| formula | symmetry | case | method | remark | formation energy E<sub>f</sub> [eV] |
|---|---|---|---|---|---|
| KLi<sub>6</sub>TaO<sub>6</sub> | R-3m, no. 166 | V<sub>K</sub><sup>0</sup>, relative to the pure elements, supercell of 56 atoms | DFT-PBEsol | - | 3.16 |
| SrPO<sub>3</sub>F (strontium monofluorophosphate) | P2<sub>1</sub>/c, no. 14 | V<sub>Sr</sub><sup>0</sup>, relative to the pure elements, supercell of 24 atoms | DFT (LDA) | doubtful: it includes the strain energy of another functional's geometry | 12.02 |